r²SCAN predicts that Sb on Ni's site in Ni2Si (Pnma) (the lowest of the inequivalent sites) has a Sb Bader charge of 0.28 e, a magnetic moment on the Sb atom of 0 μ_B, an Ω_rel of 14.3 Å³, a closest Sb-Ni contact of 2.50 angstrom and a closest Sb-Si contact of 2.62 angstrom.
HISS gives a normal Si–Si bond carrying an added N atom close to the Si(001)/Si4O5N2 interface (0.1 Å into the amorphous Si4O5N2 from interface 2) (remark: one site in one model; a lower state of another sort isn't counted; the defect moves or rebonds away from this site; not checked against measurements) a binding energy Eb with respect to a free N atom (EF at the Si VBM, Eb > 0 if bound) of 6.08 eV and a dissociation energy to release a free N atom with the Fermi level at the CBM of Si (positive if bound) of 6.14 eV.
PBEsol (partly with r2SCAN force constants) + T-matrix and Boltzmann transport gives As at an interstitial site in 4H-carborundum (4H polytype, charge +5, no free-carrier scattering, averaged over directions) (remark: the same calculation in r2SCAN missed its lab check on dopants that give free carriers; the defect's scattering is probably a little low; from a small supercell, whose images affect the defect strongly) a lattice thermal conductivity κL (300 K, 1e17 defects/cm³) of 424 W m⁻¹ K⁻¹, a phononic thermal conductivity at 300 K with 1 × 10¹⁸ defects per cubic centimeter of 409 W m⁻¹ K⁻¹, a phonon thermal conductivity at 300 K and a defect density of 1 × 10¹⁹ cm⁻³ of 319 W m⁻¹ K⁻¹ and a phonon thermal conductivity at 300 K and a defect density of 1 × 10²⁰ cm⁻³ of 157 W m⁻¹ K⁻¹.
r2SCAN ΔSCF predicts that a Ga atom (with a share of the trapped electrons; neighbours O at 1.84, 1.91 and 1.95 Å; nearest metal Ga at 2.52 Å; 1.59 Å from the defect) at an O vacancy (charge 0; the missing O was bonded to 2 Ga and 1 Zn; nearest metals Ga at 1.5 Å, Ga at 1.6 Å, Zn at 2.4 Å, Zn at 3.1 Å and Ga at 3.2 Å) in amorphous Ga-Zn mixed oxide with a molar Ga-to-Zn ratio of 2:1 (remark: not checked against measurements; a learned potential made the glass) has a Ga 2p BE shift vs. mean Ga BE of the defect-free film of -0.53 eV.